4H-SiC, Zr dopant on a Si site, polytype 4H, quasicubic silicon lattice site, 1×10^20 charge-neutral defects per cm³; PBEsol (partly with r²SCAN force constants) + T-matrix and Boltzmann transport (remark: the same calculation in r2SCAN missed its lab check; from a small supercell, whose images affect the defect strongly); average phonon-defect relaxation rate 1/τ at 2 THz, force-constant change only 0.43 ns⁻¹; average phonon-defect relaxation rate 1/τ at 3 THz, force-constant change only 2.6 ns⁻¹; average phonon-defect relaxation rate 1/τ at 4 THz, force-constant change only 11 ns⁻¹; average phonon-defect relaxation rate 1/τ at 6 THz, force-constant change only 170 ns⁻¹; average phonon-defect relaxation rate 1/τ at 8 THz, force-constant change only 110 ns⁻¹; average phonon-defect relaxation rate 1/τ at 12 THz, force-constant change only 35 ns⁻¹
ZnO, vanadium dopant on a Zn site, 1×10²⁰ cm⁻³ of defects in the +3 charge state, neglecting phonon-carrier scattering; PBEsol (partly with r²SCAN force constants) + T-matrix and Boltzmann transport (remark: the same calculation in r2SCAN missed its lab check on dopants that give free carriers; the defect's scattering is probably a little low); average phonon-defect relaxation rate 1/τ at 1.5 THz, force-constant change only 5.1 ns⁻¹; average phonon-defect relaxation rate 1/τ at 2 THz, force-constant change only 26 ns⁻¹; average phonon-defect relaxation rate 1/τ at 3 THz, force-constant change only 120 ns⁻¹; average phonon-defect relaxation rate 1/τ at 4 THz, force-constant change only 100 ns⁻¹
beta-Ga2O3, Cu dopant on a Ga site, Ga_oct site, q = 0, total spin moment 2 μ_B per defect, 1×10²⁰ defects cm⁻³; HSE06 (partly with r²SCAN force constants) + T-matrix and Boltzmann transport (remark: the same calculation in r2SCAN missed its lab check; leaves out scattering by the defect's spin or reorientation; the longest shear waves are probably too slow); average phonon-defect relaxation rate 1/τ at 1 THz, force-constant change only 0.055 ns⁻¹
rhombohedral ZnInGaO4 (space group #160), Fe dopant on a Zn site, ordered configuration, +2 charge state, 4 unpaired spins, carrier scattering excluded, defect density 1e20 cm⁻³; PBEsol (partly with r²SCAN force constants) + T-matrix and Boltzmann transport (remark: the same calculation in r2SCAN missed its lab check on dopants that give free carriers; the defect's scattering is probably a little low; leaves out scattering by the defect's spin or reorientation; the real, disordered material conducts heat much less well); average phonon-defect relaxation rate 1/τ at 0.5 THz, force-constant change only 0.038 ns⁻¹; average phonon-defect relaxation rate 1/τ at 1 THz, force-constant change only 0.54 ns⁻¹; average phonon-defect relaxation rate 1/τ at 1.5 THz, force-constant change only 4.5 ns⁻¹; average phonon-defect relaxation rate 1/τ at 2 THz, force-constant change only 120 ns⁻¹; average phonon-defect relaxation rate 1/τ at 3 THz, force-constant change only 41 ns⁻¹; average phonon-defect relaxation rate 1/τ at 4 THz, force-constant change only 57 ns⁻¹
zincblende GeSi, B dopant on a Si site, modeled as ordered, q = -1 defects at 1E20/cm³, no phonon scattering by electrons or holes; r²SCAN + T-matrix and Boltzmann transport (remark: this method missed its lab check on dopants that give free carriers; the real, disordered material conducts heat much less well); average phonon-defect relaxation rate 1/τ at 0.5 THz, force-constant change only 0.00044 ns⁻¹; average phonon-defect relaxation rate 1/τ at 1 THz, force-constant change only 0.0094 ns⁻¹; average phonon-defect relaxation rate 1/τ at 1.5 THz, force-constant change only 0.071 ns⁻¹; average phonon-defect relaxation rate 1/τ at 2 THz, force-constant change only 0.42 ns⁻¹; average phonon-defect relaxation rate 1/τ at 3 THz, force-constant change only 11 ns⁻¹; average phonon-defect relaxation rate 1/τ at 4 THz, force-constant change only 29 ns⁻¹
GaSb, F dopant on a Sb site, charge state 0, off-center F resembling a vacancy-interstitial pair, defect density 1e20 cm⁻³; r²SCAN + T-matrix and Boltzmann transport (remark: this method missed its lab check); average phonon-defect relaxation rate 1/τ at 0.5 THz, force-constant change only 0.35 ns⁻¹; average phonon-defect relaxation rate 1/τ at 1 THz, force-constant change only 13 ns⁻¹; average phonon-defect relaxation rate 1/τ at 1.5 THz, force-constant change only 87 ns⁻¹; average phonon-defect relaxation rate 1/τ at 2 THz, force-constant change only 94 ns⁻¹; average phonon-defect relaxation rate 1/τ at 3 THz, force-constant change only 150 ns⁻¹
GaN, Na dopant on a Ga site, 1×10²⁰ cm⁻³ of defects in the -2 charge state, neglecting phonon-carrier scattering; HSE06 (partly with r²SCAN force constants) + T-matrix and Boltzmann transport (remark: the same calculation in r2SCAN missed its lab check on dopants that give free carriers; the defect's scattering is probably a little low); average phonon-defect relaxation rate 1/τ at 1 THz, force-constant change only 0.11 ns⁻¹; average phonon-defect relaxation rate 1/τ at 1.5 THz, force-constant change only 0.60 ns⁻¹; average phonon-defect relaxation rate 1/τ at 2 THz, force-constant change only 2.2 ns⁻¹; average phonon-defect relaxation rate 1/τ at 3 THz, force-constant change only 38 ns⁻¹; average phonon-defect relaxation rate 1/τ at 4 THz, force-constant change only 96 ns⁻¹; average phonon-defect relaxation rate 1/τ at 6 THz, force-constant change only 60 ns⁻¹
MgO, H at an interstitial site, 1×10²⁰ cm⁻³ of defects in the +1 charge state, neglecting phonon-carrier scattering; HSE06 (partly with r²SCAN force constants) + T-matrix and Boltzmann transport (remark: the same calculation in r2SCAN missed its lab check on dopants that give free carriers; the defect's scattering is probably a little low); average phonon-defect relaxation rate 1/τ at 2 THz, force-constant change only 1.5 ns⁻¹; average phonon-defect relaxation rate 1/τ at 3 THz, force-constant change only 8.9 ns⁻¹; average phonon-defect relaxation rate 1/τ at 4 THz, force-constant change only 33 ns⁻¹; average phonon-defect relaxation rate 1/τ at 6 THz, force-constant change only 110 ns⁻¹; average phonon-defect relaxation rate 1/τ at 8 THz, force-constant change only 91 ns⁻¹; average phonon-defect relaxation rate 1/τ at 12 THz, force-constant change only 120 ns⁻¹
GaAs, Sn dopant on an As site, 1×10²⁰ cm⁻³ of defects in the -1 charge state, neglecting phonon-carrier scattering; HSE06 (partly with r²SCAN force constants) + T-matrix and Boltzmann transport (remark: the same calculation in r2SCAN missed its lab check on dopants that give free carriers; the defect's scattering is probably a little low); average phonon-defect relaxation rate 1/τ at 0.5 THz, force-constant change only 0.0070 ns⁻¹; average phonon-defect relaxation rate 1/τ at 1 THz, force-constant change only 0.14 ns⁻¹; average phonon-defect relaxation rate 1/τ at 1.5 THz, force-constant change only 1.3 ns⁻¹; average phonon-defect relaxation rate 1/τ at 2 THz, force-constant change only 24 ns⁻¹; average phonon-defect relaxation rate 1/τ at 3 THz, force-constant change only 25 ns⁻¹; average phonon-defect relaxation rate 1/τ at 4 THz, force-constant change only 0.78 ns⁻¹
rutile SnO2 (space group P42/mnm), N on O's site, neutral, 1 unpaired electron, 1e20 defects/cm³; r²SCAN + T-matrix and Boltzmann transport (remark: this method missed its lab check; leaves out scattering by the defect's spin or reorientation); average phonon-defect relaxation rate 1/τ at 1.5 THz, force-constant change only 0.12 ns⁻¹; average phonon-defect relaxation rate 1/τ at 2 THz, force-constant change only 0.46 ns⁻¹; average phonon-defect relaxation rate 1/τ at 3 THz, force-constant change only 4.1 ns⁻¹; average phonon-defect relaxation rate 1/τ at 4 THz, force-constant change only 6.8 ns⁻¹; average phonon-defect relaxation rate 1/τ at 6 THz, force-constant change only 5.9 ns⁻¹; average phonon-defect relaxation rate 1/τ at 8 THz, force-constant change only 23 ns⁻¹
GaP, Mg dopant on a Ga site, 1×10²⁰ cm⁻³ of defects in the -1 charge state, neglecting phonon-carrier scattering; PBEsol (partly with r²SCAN force constants) + T-matrix and Boltzmann transport (remark: the same calculation in r2SCAN missed its lab check on dopants that give free carriers; the defect's scattering is probably a little low); average phonon-defect relaxation rate 1/τ at 0.5 THz, force-constant change only 0.012 ns⁻¹; average phonon-defect relaxation rate 1/τ at 1 THz, force-constant change only 0.21 ns⁻¹; average phonon-defect relaxation rate 1/τ at 1.5 THz, force-constant change only 1.7 ns⁻¹; average phonon-defect relaxation rate 1/τ at 2 THz, force-constant change only 22 ns⁻¹; average phonon-defect relaxation rate 1/τ at 3 THz, force-constant change only 41 ns⁻¹
zinc-blende BP (space group F-43m), S on P's site, charge +1, no free-carrier scattering, 1e20 defects/cm³; HSE06 (partly with r²SCAN force constants) + T-matrix and Boltzmann transport (remark: the same calculation in r2SCAN missed its lab check on dopants that give free carriers); average phonon-defect relaxation rate 1/τ at 1.5 THz, force-constant change only 0.0015 ns⁻¹; average phonon-defect relaxation rate 1/τ at 2 THz, force-constant change only 0.0047 ns⁻¹; average phonon-defect relaxation rate 1/τ at 3 THz, force-constant change only 0.024 ns⁻¹; average phonon-defect relaxation rate 1/τ at 4 THz, force-constant change only 0.076 ns⁻¹; average phonon-defect relaxation rate 1/τ at 6 THz, force-constant change only 0.48 ns⁻¹; average phonon-defect relaxation rate 1/τ at 8 THz, force-constant change only 2.6 ns⁻¹
alpha-Al2O3 (space group #167), Ga dopant on an Al site, electrically neutral, 1x10^20 defects/cc; HSE06 (partly with r²SCAN force constants) + T-matrix and Boltzmann transport (remark: the same calculation in r2SCAN missed its lab check); average phonon-defect relaxation rate 1/τ at 2 THz, force-constant change only 0.014 ns⁻¹; average phonon-defect relaxation rate 1/τ at 3 THz, force-constant change only 0.076 ns⁻¹; average phonon-defect relaxation rate 1/τ at 4 THz, force-constant change only 0.28 ns⁻¹; average phonon-defect relaxation rate 1/τ at 6 THz, force-constant change only 2.4 ns⁻¹; average phonon-defect relaxation rate 1/τ at 8 THz, force-constant change only 11 ns⁻¹; average phonon-defect relaxation rate 1/τ at 12 THz, force-constant change only 18 ns⁻¹
cubic BAs (space group F-43m), Si on As's site, charge -1, no free-carrier scattering, 1e20 defects/cm³; HSE06 (partly with r²SCAN force constants) + T-matrix and Boltzmann transport (remark: the same calculation in r2SCAN missed its lab check on dopants that give free carriers); average phonon-defect relaxation rate 1/τ at 1.5 THz, force-constant change only 0.0025 ns⁻¹; average phonon-defect relaxation rate 1/τ at 2 THz, force-constant change only 0.0090 ns⁻¹; average phonon-defect relaxation rate 1/τ at 3 THz, force-constant change only 0.074 ns⁻¹; average phonon-defect relaxation rate 1/τ at 4 THz, force-constant change only 0.71 ns⁻¹; average phonon-defect relaxation rate 1/τ at 6 THz, force-constant change only 3.5 ns⁻¹; average phonon-defect relaxation rate 1/τ at 8 THz, force-constant change only 3.9 ns⁻¹
rutile GeO2 (space group #136), N dopant on an O site, 1×10²⁰ cm⁻³ of defects in the -1 charge state, neglecting phonon-carrier scattering; HSE06 (partly with r²SCAN force constants) + T-matrix and Boltzmann transport (remark: the same calculation in r2SCAN missed its lab check on dopants that give free carriers; the defect's scattering is probably a little low); average phonon-defect relaxation rate 1/τ at 1.5 THz, force-constant change only 0.029 ns⁻¹; average phonon-defect relaxation rate 1/τ at 2 THz, force-constant change only 0.096 ns⁻¹; average phonon-defect relaxation rate 1/τ at 3 THz, force-constant change only 0.73 ns⁻¹; average phonon-defect relaxation rate 1/τ at 4 THz, force-constant change only 4.4 ns⁻¹; average phonon-defect relaxation rate 1/τ at 6 THz, force-constant change only 27 ns⁻¹; average phonon-defect relaxation rate 1/τ at 8 THz, force-constant change only 25 ns⁻¹
zinc-blende AlAs (space group F-43m), Sb on Al's site, charge +2, no free-carrier scattering, 1e20 defects/cm³; r²SCAN + T-matrix and Boltzmann transport (remark: this method missed its lab check on dopants that give free carriers; the defect's scattering is probably a little low); average phonon-defect relaxation rate 1/τ at 0.5 THz, force-constant change only 0.0038 ns⁻¹; average phonon-defect relaxation rate 1/τ at 1 THz, force-constant change only 0.099 ns⁻¹; average phonon-defect relaxation rate 1/τ at 1.5 THz, force-constant change only 0.64 ns⁻¹; average phonon-defect relaxation rate 1/τ at 2 THz, force-constant change only 2.9 ns⁻¹; average phonon-defect relaxation rate 1/τ at 3 THz, force-constant change only 44 ns⁻¹; average phonon-defect relaxation rate 1/τ at 4 THz, force-constant change only 22 ns⁻¹
InP, Pb dopant on an In site, 1×10²⁰ cm⁻³ of defects in the +1 charge state, neglecting phonon-carrier scattering; PBEsol (partly with r²SCAN force constants) + T-matrix and Boltzmann transport (remark: the same calculation in r2SCAN missed its lab check on dopants that give free carriers; the defect's scattering is probably a little low); average phonon-defect relaxation rate 1/τ at 0.5 THz, force-constant change only 0.0029 ns⁻¹; average phonon-defect relaxation rate 1/τ at 1 THz, force-constant change only 0.070 ns⁻¹; average phonon-defect relaxation rate 1/τ at 1.5 THz, force-constant change only 1.9 ns⁻¹; average phonon-defect relaxation rate 1/τ at 2 THz, force-constant change only 12 ns⁻¹; average phonon-defect relaxation rate 1/τ at 3 THz, force-constant change only 1.4 ns⁻¹
cubic AlP, As dopant on an Al site, 1×10²⁰ cm⁻³ of defects in the +2 charge state, neglecting phonon-carrier scattering; r²SCAN + T-matrix and Boltzmann transport (remark: this method missed its lab check on dopants that give free carriers; the defect's scattering is probably a little low); average phonon-defect relaxation rate 1/τ at 1 THz, force-constant change only 0.020 ns⁻¹; average phonon-defect relaxation rate 1/τ at 1.5 THz, force-constant change only 0.14 ns⁻¹; average phonon-defect relaxation rate 1/τ at 2 THz, force-constant change only 0.50 ns⁻¹; average phonon-defect relaxation rate 1/τ at 3 THz, force-constant change only 5.3 ns⁻¹; average phonon-defect relaxation rate 1/τ at 4 THz, force-constant change only 31 ns⁻¹; average phonon-defect relaxation rate 1/τ at 6 THz, force-constant change only 24 ns⁻¹
c-BN, Cu dopant on a B site, 1×10²⁰ cm⁻³ of defects in the -2 charge state, neglecting phonon-carrier scattering; PBEsol (partly with r²SCAN force constants) + T-matrix and Boltzmann transport (remark: the same calculation in r2SCAN missed its lab check on dopants that give free carriers; the defect's scattering is probably a little low; from a small supercell, whose images affect the defect strongly); average phonon-defect relaxation rate 1/τ at 3 THz, force-constant change only 0.094 ns⁻¹; average phonon-defect relaxation rate 1/τ at 4 THz, force-constant change only 0.31 ns⁻¹; average phonon-defect relaxation rate 1/τ at 6 THz, force-constant change only 1.8 ns⁻¹; average phonon-defect relaxation rate 1/τ at 8 THz, force-constant change only 7.9 ns⁻¹; average phonon-defect relaxation rate 1/τ at 12 THz, force-constant change only 170 ns⁻¹; average phonon-defect relaxation rate 1/τ at 16 THz, force-constant change only 150 ns⁻¹
cubic diamond (C), Ni at a substitutional site, q = -1, S = 3/2, without phonon–carrier scattering, n_def = 1×10²⁰ cm⁻³; r²SCAN + T-matrix and Boltzmann transport (remark: this method missed its lab check on dopants that give free carriers; leaves out scattering by the defect's spin or reorientation); average phonon-defect relaxation rate 1/τ at 4 THz, force-constant change only 0.15 ns⁻¹; average phonon-defect relaxation rate 1/τ at 6 THz, force-constant change only 0.79 ns⁻¹; average phonon-defect relaxation rate 1/τ at 8 THz, force-constant change only 2.8 ns⁻¹; average phonon-defect relaxation rate 1/τ at 12 THz, force-constant change only 31 ns⁻¹; average phonon-defect relaxation rate 1/τ at 16 THz, force-constant change only 180 ns⁻¹; average phonon-defect relaxation rate 1/τ at 24 THz, force-constant change only 92 ns⁻¹
wurtzite AlN (space group P63mc), Bi on Al's site, charge +2, no free-carrier scattering, 1e20 defects/cm³; PBEsol (partly with r²SCAN force constants) + T-matrix and Boltzmann transport (remark: the same calculation in r2SCAN missed its lab check on dopants that give free carriers; the defect's scattering is probably a little low; from a small supercell, whose images affect the defect strongly); average phonon-defect relaxation rate 1/τ at 2 THz, force-constant change only 0.30 ns⁻¹; average phonon-defect relaxation rate 1/τ at 3 THz, force-constant change only 1.9 ns⁻¹; average phonon-defect relaxation rate 1/τ at 4 THz, force-constant change only 7.0 ns⁻¹; average phonon-defect relaxation rate 1/τ at 6 THz, force-constant change only 99 ns⁻¹; average phonon-defect relaxation rate 1/τ at 8 THz, force-constant change only 87 ns⁻¹; average phonon-defect relaxation rate 1/τ at 12 THz, force-constant change only 42 ns⁻¹
monoclinic HfO2, P dopant on a Hf site, q = +1, P relaxed off-site, no electron–phonon scattering, defect density 1e20 cm⁻³; PBEsol (partly with r²SCAN force constants) + T-matrix and Boltzmann transport (remark: the same calculation in r2SCAN missed its lab check on dopants that give free carriers; the defect's scattering is probably a little low; the host's anharmonic force constants fit less well than usual); average phonon-defect relaxation rate 1/τ at 1.5 THz, force-constant change only 26 ns⁻¹; average phonon-defect relaxation rate 1/τ at 2 THz, force-constant change only 100 ns⁻¹; average phonon-defect relaxation rate 1/τ at 3 THz, force-constant change only 120 ns⁻¹; average phonon-defect relaxation rate 1/τ at 4 THz, force-constant change only 120 ns⁻¹; average phonon-defect relaxation rate 1/τ at 6 THz, force-constant change only 130 ns⁻¹; average phonon-defect relaxation rate 1/τ at 8 THz, force-constant change only 170 ns⁻¹
Si, Cr at an interstitial site, q = +1, S = 5/2, without phonon–carrier scattering, n_def = 1×10²⁰ cm⁻³; HSE06 (partly with r²SCAN force constants) + T-matrix and Boltzmann transport (remark: the same calculation in r2SCAN missed its lab check on dopants that give free carriers; leaves out scattering by the defect's spin or reorientation); average phonon-defect relaxation rate 1/τ at 1 THz, force-constant change only 0.0037 ns⁻¹; average phonon-defect relaxation rate 1/τ at 1.5 THz, force-constant change only 0.019 ns⁻¹; average phonon-defect relaxation rate 1/τ at 2 THz, force-constant change only 0.065 ns⁻¹; average phonon-defect relaxation rate 1/τ at 3 THz, force-constant change only 0.80 ns⁻¹; average phonon-defect relaxation rate 1/τ at 4 THz, force-constant change only 16 ns⁻¹; average phonon-defect relaxation rate 1/τ at 6 THz, force-constant change only 42 ns⁻¹
bixbyite In2O3 (space group Ia-3), Cu on In's site, S6-symmetric In site, charge +2, no free-carrier scattering, 1e20 defects/cm³; r²SCAN + T-matrix and Boltzmann transport (remark: this method missed its lab check on dopants that give free carriers; the defect's scattering is probably a little low; sensitive to a small gap between the defect's levels); average phonon-defect relaxation rate 1/τ at 0.5 THz, force-constant change only 0.059 ns⁻¹; average phonon-defect relaxation rate 1/τ at 1 THz, force-constant change only 0.73 ns⁻¹; average phonon-defect relaxation rate 1/τ at 1.5 THz, force-constant change only 2.8 ns⁻¹; average phonon-defect relaxation rate 1/τ at 2 THz, force-constant change only 7.0 ns⁻¹; average phonon-defect relaxation rate 1/τ at 3 THz, force-constant change only 37 ns⁻¹; average phonon-defect relaxation rate 1/τ at 4 THz, force-constant change only 60 ns⁻¹